DFT results

We ran DFT-PBEsol on Ti4AlN4 (space group I4/m, tetragonal) (remark: without LO-TO splitting) and found that its highest optical phonon frequency at Γ is 616 cm-1.
When CdHgSTe (space group P3m1, trigonal) (+1.5% biaxial strain in the (11-20) plane) is calculated with PET-MAD-S 1.6 (machine-learned potential) (remark: without LO-TO splitting), the highest optical phonon frequency at Γ is 231 cm-1.
When C2Cl16Si6 (space group P-1, triclinic) is calculated with HSE06+D3(BJ) (remark: without LO-TO splitting), the highest optical phonon frequency at Γ is 892 cm-1.
We ran MACE-MPA-0+D3(BJ) (machine-learned potential) on C13H9NSe (space group P212121, orthorhombic) (at 1 GPa) (remark: doubtful: it relaxed to a cell whose proportions differ from the given one's by over 8%; without LO-TO splitting) and found that its highest optical phonon frequency at Γ is 3186 cm-1.
When UPtGa (space group P-62m) is calculated with SevenNet-l3i5 (machine-learned potential) (remark: without LO-TO splitting), the highest optical phonon frequency at Γ is 210 cm-1.
We ran EAM (force field) on Fe2Pd3Pt2Ni (space group Pmm2, orthorhombic) (remark: without LO-TO splitting) and found that its highest optical phonon frequency at Γ is 259 cm-1.
When Mg5Ni6Al (space group Immm, orthorhombic) is calculated with EAM (force field) (remark: without LO-TO splitting), the highest optical phonon frequency at Γ is 365 cm-1.
When Zr4N2O5 (space group I4cm, tetragonal) (-2% biaxial strain in the (110) plane) is calculated with DFT-PBEsol (remark: without LO-TO splitting), the highest optical phonon frequency at Γ is 784 cm-1.
We ran MACE-MPA-0 (machine-learned potential) on Ti3Ru5Al4 (space group Pmm2, orthorhombic) (remark: without LO-TO splitting) and found that its highest optical phonon frequency at Γ is 378 cm-1.
When Ag2AuAl (space group P4/mmm, tetragonal) is calculated with SOGGA (remark: without LO-TO splitting), the highest optical phonon frequency at Γ is 260 cm-1.
When C12H14Ru (space group P212121, orthorhombic) (at 4.5 GPa) is calculated with HSE06+D3(BJ) (remark: doubtful: the cell isn't fully relaxed; without LO-TO splitting), the highest optical phonon frequency at Γ is 3276 cm-1.
We ran DFT-r2SCAN on Sn3SeTe2 (space group P-3m1, trigonal) (-0.5% uniaxial strain along [0001]) (remark: without LO-TO splitting) and found that its highest optical phonon frequency at Γ is 142 cm-1.
When La2Ru3CoPb4 (space group P-4m2, tetragonal) is calculated with DFT-PBEsol (remark: without LO-TO splitting), the highest optical phonon frequency at Γ is 226 cm-1.
We ran MACE-MPA-0 (machine-learned potential) on Ti7In4 (space group R-3m, rhombohedral) (remark: without LO-TO splitting) and found that its highest optical phonon frequency at Γ is 214 cm-1.
When CuTlSe2 (space group P-4m2) is calculated with BEEF-vdW (remark: without LO-TO splitting), the highest optical phonon frequency at Γ is 157 cm-1.
We ran PET-OMat-S (machine-learned potential) on LaAlWO6 (space group P312, trigonal) (remark: without LO-TO splitting) and found that its highest optical phonon frequency at Γ is 778 cm-1.
We ran PET-OMat-S (machine-learned potential) on AuAgCo2In2 (space group P3m1, trigonal) (remark: without LO-TO splitting) and found that its highest optical phonon frequency at Γ is 178 cm-1.
When LiBi3O8 (space group C2/m, monoclinic) is calculated with SevenNet-0 (machine-learned potential) (remark: without LO-TO splitting), the highest optical phonon frequency at Γ is 583 cm-1.
When SrGaSiH (space group P3m1, trigonal) (+2.4% biaxial strain in the (10-10) plane) is calculated with PBE0 (remark: without LO-TO splitting), the highest optical phonon frequency at Γ is 1126 cm-1.
When TlAu2Sb (space group P4/mmm) is calculated with SevenNet-l3i5 (machine-learned potential) (remark: without LO-TO splitting), the highest optical phonon frequency at Γ is 102 cm-1.
We ran MACE-MPA-0 (machine-learned potential) on Y5BSe4 (space group I4/m, tetragonal) (remark: without LO-TO splitting) and found that its highest optical phonon frequency at Γ is 425 cm-1.
We ran DFT-PBEsol on Sc5PdZn4 (space group P4/mmm, tetragonal) (remark: without LO-TO splitting) and found that its highest optical phonon frequency at Γ is 249 cm-1.
We ran MACE-MPA-0 (machine-learned potential) on HfSnPtTe6 (space group Cm, monoclinic) (remark: without LO-TO splitting) and found that its highest optical phonon frequency at Γ is 157 cm-1.
We ran SevenNet-l3i5 (machine-learned potential) on Sr2Ni2As2N (space group C2/m) (remark: without LO-TO splitting) and found that its highest optical phonon frequency at Γ is 828 cm-1.